When a neutral B atom on Si's site in 4H-SiC(11-20) covered with H (surface supercell of 1.07 nm²) is calculated with r2SCAN+rVV10 (remark: includes a rearrangement of the surface), the Bader charge of the B atom (in the second atomic layer) is 1.90 e.
We ran r2SCAN+rVV10 on a B atom occupying a Sn lattice site (B_Sn) in alpha-OSn (space group P4/nmm) and found that its Bader charge of the B atom in charge state +1 is 2.39 e.
When a B atom occupying an Y lattice site (B_Y) in yttrium aluminum garnet (Al5O12Y3) is calculated with DFT-r2SCAN, the Bader charge of the B atom in charge state 0 is 2.43 e, the Bader charge of the B atom in charge state -1 is 1.69 e and the Bader charge of the B atom in charge state -2 is 1.09 e.
When interstitial B in 2H-MoSe2 (space group P63/mmc) is calculated with r2SCAN+rVV10, the Bader charge of the B atom in charge state +1 is -0.06 e, the Bader charge of the B atom in charge state 0 is -0.04 e and the Bader charge of the B atom in charge state -1 is -0.01 e.
We ran r2SCAN+rVV10 on a B atom occupying a Se lattice site (B_Se) in α-As2Se3 (4e site, 2-fold As coordination, ⟨d⟩ = 2.41 Å) and found that its Bader charge of the B atom in charge state +1 is 0.33 e and its Bader charge of the B atom in charge state -1 is 0.23 e.
When an extra B atom at an interstitial site in a stack of monoclinic HfO2(001) between Ti3AlC(001) electrodes (interface 1, outermost electrode plane, sheet density 7.5×10¹³ cm⁻²) is calculated with LAK (remark: one site in one model), the Bader partial charge of B is -2.83 e.
We ran DFT-r2SCAN on B on Ga's site in zinc-blende GaP (space group F-43m) and found that its Bader charge of the B atom in charge state 0 is 0.53 e.
When B on a lattice site (B_Si) in c-Si is calculated with DFT-r2SCAN (remark: may be far off, from a poor partition), the Bader charge of the B atom in charge state -1 is -1.29 e.
We ran DFT-r2SCAN on a B atom occupying a Mg lattice site (B_Mg) in rutile F2Mg and found that its Bader charge of the B atom in charge state +1 is 2.53 e, its Bader charge of the B atom in charge state 0 is 1.77 e and its Bader charge of the B atom in charge state -1 is 0.99 e.
We ran DFT-r2SCAN on interstitial B in MgAl2O4 spinel (space group Fd-3m) and found that its Bader charge of the B atom in charge state +3 is 2.41 e, its Bader charge of the B atom in charge state +1 is 0.68 e, its Bader charge of the B atom in charge state 0 is 0.00 e, its Bader charge of the B atom in charge state -1 is -0.70 e and its Bader charge of the B atom in charge state -2 is -1.44 e.
When a B substitutional on Zn in zinc-blende ZnTe is calculated with r2SCAN+rVV10, the Bader charge of the B atom in charge state +1 is 0.11 e and the Bader charge of the B atom in charge state -1 is -0.09 e.
When a B atom occupying a Hf lattice site (B_Hf) in baddeleyite-type HfO2 is calculated with DFT-r2SCAN, the Bader charge of the B atom in charge state +3 is 2.42 e and the Bader charge of the B atom in charge state -1 is 2.42 e.
We ran DFT-r2SCAN on B on Al's site in GaAl7N8 (space group Cm) (an ordered alloy, on the 4b site with 4 N neighbours at a mean 1.89 Å) and found that its Bader charge of the B atom in charge state 0 is 2.20 e.
We ran DFT-r2SCAN on B on a lattice site (B_Ge) in diamond-cubic Ge and found that its Bader charge of the B atom in charge state -1 is -0.32 e.